compound, symmetry, case, method, remark, "overall reaction energy, normalized per atom removed [eV]"
MgCl2(s), R-3m, etch reaction MgCl2(s) + 2 Hacac(g) → Mg(acac)2(g) + 2 HCl(g), ωB97M-V//r2SCAN+rVV10, only r2SCAN+rVV10 has a lab check's verdict, 1.48
HfF4(100), -, "reaction Hf* + 4 F* + 3 HCl(g) → Hf vacancy + HfFCl3(g) + 3 HF(g) at a top Hf atom (originally bonded to 6 F), 1.52 nm² cell", ωB97M-V//r2SCAN+rVV10, r2SCAN+rVV10 missed its lab check on which materials etch, 4.24
YF3(010) surface, -, "reaction Y* + 3 F* + CH3OH(g) → Y vacancy + YF2(OCH3)(g) + HF(g) at a top Y atom (originally bonded to 8 F), lateral cell area of 1.66 nm²", RPBE//r2SCAN+rVV10, r2SCAN+rVV10 missed its lab check on which materials etch, 4.10
a-HfO2 with 6.7 F/nm², -, "reaction Hf* + 4 F* + 2 CO(g) → Hf vacancy + HfF4(CO)2(g) at a top Hf atom (originally bonded to 5 F and 1 O), lateral cell area of 1.19 nm²", HSE06-D3(BJ)//r2SCAN+rVV10, "not checked against measurements; one patch of a glass that a learned potential made; the surface is metastable, as it has a lower form", 3.43
In2O3(s), Ia-3, etch reaction 1/2 In2O3(s) + 3 HCl(g) + 2 PMe3(g) → InCl3(PMe3)2(g) + 1.5 H2O(g), r2SCAN+rVV10, -, -2.72
amorphous HfF4, -, "reaction Hf* + 4 F* + 3 Hacac(g) → Hf vacancy + HfF(acac)3(g) + 3 HF(g) at a top Hf atom (originally bonded to 6 F), 1.39 nm² cell", r2SCAN+rVV10, this method missed its lab check on which materials etch; one site of one small amorphous model, 2.68
fluorinated (-111) surface of monoclinic ZrO2 with 18.0 F atoms per nm², -, "reaction Zr* + 4 F* + 2 HCl(g) → Zr vacancy + ZrF2Cl2(g) + 2 HF(g) at a top Zr atom (originally bonded to already come out onto the surface, 6.4 Å from its site, and has 6 F), reconstructed surface, 1.33 nm² cell", rev-vdW-DF2//r2SCAN+rVV10, "r2SCAN+rVV10 missed its lab check on which materials etch; the surface has many rebuilt forms, and lower ones may exist; the surface is metastable, as it has a lower form", 2.47
LaF3(s), P-3c1, etch reaction LaF3(s) + 3 H2(g) → LaH3(g) + 3 HF(g), rev-vdW-DF2//r2SCAN+rVV10, only r2SCAN+rVV10 has a lab check's verdict, 11.59
FeCl2(10-14) surface, -, "reaction Fe* + 2 Cl* + 2 PMe3(g) → Fe vacancy + FeCl2(PMe3)2(g) at a top Fe atom (originally bonded to 5 Cl), lateral cell area of 1.50 nm²", RPBE//r2SCAN+rVV10, not checked against measurements; includes a rearrangement of the surface; its electronic state is in doubt; the vacancy's form may be peculiar to r2SCAN+rVV10, -1.66
Sc2O3(s), Ia-3, etch reaction 1/2 Sc2O3(s) + 3 Hacac(g) → Sc(acac)3(g) + 1.5 H2O(g), rev-vdW-DF2//r2SCAN+rVV10, only r2SCAN+rVV10 has a lab check's verdict, -0.10
clean Cu2O(111) slab, -, "reaction Cu* + CH3COOH(g) → Cu vacancy holding 1 H + Cu(CH3COO)(g) at a top Cu atom (originally bonded to 1 O), lateral cell area of 1.24 nm²", rev-vdW-DF2//r2SCAN+rVV10, r2SCAN+rVV10 missed its lab check on which materials etch; its electronic state is in doubt, 2.11
ZnF2(s), P42/mnm, etch reaction ZnF2(s) + HI(g) → ZnFI(g) + HF(g), RPBE//r2SCAN+rVV10, only r2SCAN+rVV10 has a lab check's verdict, 0.38
Ir bulk crystal, Fm-3m, etch reaction Ir(s) + Hhfac(g) → Ir(hfac)(g) + 0.5 H2(g), rev-vdW-DF2//r2SCAN+rVV10, only r2SCAN+rVV10 has a lab check's verdict, 5.37
ZrF4(s), C2/c, etch reaction ZrF4(s) + Hacac(g) → ZrF3(acac)(g) + HF(g), ωB97M-V//r2SCAN+rVV10, only r2SCAN+rVV10 has a lab check's verdict, 2.32
δ-ZnCl2(100), -, "reaction Zn* + 2 Cl* + 2 CH3CN(g) → Zn vacancy + ZnCl2(CH3CN)2(g) at a top Zn atom (originally bonded to 4 Cl), 1.82 nm² cell", rev-vdW-DF2//r2SCAN+rVV10, not checked against measurements, 1.25
fivefold-coordinated site on ScF3(100), -, "reaction Sc* + 3 F* + NH3(g) → Sc vacancy + ScF3(NH3)(g) at a top Sc atom (originally bonded to 5 F), lateral cell area of 1.62 nm²", RPBE//r2SCAN+rVV10, not checked against measurements; the vacancy's form may be peculiar to r2SCAN+rVV10, 3.42
bulk Ru, P63/mmc, etch reaction Ru(s) + 4 CO(g) → Ru(CO)4(g), r2SCAN+rVV10, -, -2.05
GaF3(s), R-3c, etch reaction GaF3(s) + 3 HNMe2(g) → Ga(NMe2)3(g) + 3 HF(g), HSE06-D3(BJ)//r2SCAN+rVV10, only r2SCAN+rVV10 has a lab check's verdict, 3.89
CuCl2(001), -, "reaction Cu* + 2 Cl* + Hhfac(g) → Cu vacancy + CuCl(hfac)(g) + HCl(g) at a top Cu atom (originally bonded to 4 Cl), 1.67 nm² cell", HSE06-D3(BJ)//r2SCAN+rVV10, r2SCAN+rVV10 missed its lab check on which materials etch; a lower magnetic state may exist; its electronic state is in doubt, 3.36
SrF2(111) surface, -, "reaction Sr* + 2 F* + Hacac(g) → Sr vacancy + SrF(acac)(g) + HF(g) at a top Sr atom (originally bonded to 7 F), lateral cell area of 1.29 nm²", HSE06-D3(BJ)//r2SCAN+rVV10, r2SCAN+rVV10 missed its lab check on which materials etch, 6.11
CoCl2(10-14) surface, -, "reaction Co* + 2 Cl* + HI(g) → Co vacancy + CoClI(g) + HCl(g) at a top Co atom (originally bonded to 5 Cl), lateral cell area of 1.49 nm²", RPBE//r2SCAN+rVV10, r2SCAN+rVV10 missed its lab check on which materials etch, 0.67
NiCl2(s), R-3m, etch reaction NiCl2(s) + THF(g) → NiCl2(THF)(g), HSE06-D3(BJ)//r2SCAN+rVV10, only r2SCAN+rVV10 has a lab check's verdict, 1.55
fluorinated α-Al2O3(0001) with 15.3 F/nm², -, "reaction Al* + 3 F* + en(g) → Al vacancy + AlF3(en)(g) (en = ethylenediamine) at a top Al atom (originally bonded to 3 O and 3 F), lateral cell area of 1.37 nm²", r2SCAN+rVV10, not checked against measurements, 2.66
bare wurtzite ZnO(10-10), -, "reaction Zn* + 2 HCl(g) + en(g) → Zn vacancy holding 2 H + ZnCl2(en)(g) (en = ethylenediamine) at a top Zn atom (originally bonded to 3 O), 1.34 nm² cell", ωB97M-V//r2SCAN+rVV10, not checked against measurements, -2.95
bulk SnF4, I4/mmm, etch reaction SnF4(s) + TMEDA(g) → SnF4(TMEDA)(g) (TMEDA = tetramethylethylenediamine), ωB97M-V//r2SCAN+rVV10, only r2SCAN+rVV10 has a lab check's verdict, -0.64
clean hexagonal La2O3(0001) surface, -, "reaction La* + 3 HCOOH(g) → La vacancy holding 3 H + La(HCOO)3(g) at a top La atom (originally bonded to 6 O), lateral cell area of 1.20 nm²", r2SCAN+rVV10, this method missed its lab check on which materials etch, -1.37
amorphous AlF3, -, "reaction Al* + 3 F* + HNMe2(g) → Al vacancy + AlF2(NMe2)(g) + HF(g) at a top Al atom (originally bonded to 5 F), lateral cell area of 1.39 nm²", HSE06-D3(BJ)//r2SCAN+rVV10, r2SCAN+rVV10 missed its lab check on which materials etch; one site of one small amorphous model, 4.76
InF3(01-12) surface, -, "reaction In* + 3 F* + HNMe2(g) → In vacancy + InF2(NMe2)(g) + HF(g) at a top In atom (originally bonded to 6 F), lateral cell area of 1.17 nm²", r2SCAN+rVV10, this method missed its lab check on which materials etch, 5.46
LaCl3(10-10) surface, -, "reaction La* + 3 Cl* + NH3(g) → La vacancy + LaCl3(NH3)(g) at a top La atom (originally bonded to 8 Cl), lateral cell area of 1.96 nm²", ωB97M-V//r2SCAN+rVV10, not checked against measurements, 4.14
bulk AgCl, Fm-3m, etch reaction AgCl(s) + SMe2(g) → AgCl(SMe2)(g), ωB97M-V//r2SCAN+rVV10, only r2SCAN+rVV10 has a lab check's verdict, 1.07
α-PdCl2(110), -, "reaction Pd* + 2 Cl* + 2 CO(g) → Pd vacancy + PdCl2(CO)2(g) at a top Pd atom (originally bonded to 4 Cl), lateral cell area of 1.55 nm²", r2SCAN+rVV10, not checked against measurements, 1.93
surface-fluorinated rutile-type SnO2(110) with an areal F density of 9.3 nm⁻², -, "reaction Sn* + 4 F* + 4 Hacac(g) → Sn vacancy + Sn(acac)4(g) + 4 HF(g) at a top Sn atom (originally bonded to 5 O and 1 F), lateral cell area of 1.29 nm²", ωB97M-V//r2SCAN+rVV10, r2SCAN+rVV10 missed its lab check on which materials etch; sensitive to the slab's thickness, 6.04